Simulation summary

LAK on r2SCAN geometries predicts that MgZnO2 (Pmc21) with Zr on 12.5% of the Zn sites (2.6×10²¹ cm⁻³) (ordered alloy, periodic array of neutral dopants, at the undoped r2SCAN lattice, no spin-orbit coupling) (remark: not checked against measurements; the host is distorted throughout the cell; the valence band edge is ill-defined) has a mean E − E_VBM of the Zr d level in the CB of 5.61 eV, an energy above the valence band edge of the bottom of the conduction-band Zr d level of 4.74 eV, an energy above the valence band edge of the top of the Zr d level in the conduction band of 6.52 eV, an occupancy of the Zr d level in the conduction band of 0.0 % and a Zr site-projected character of the CB-resonant Zr d state of 57 %.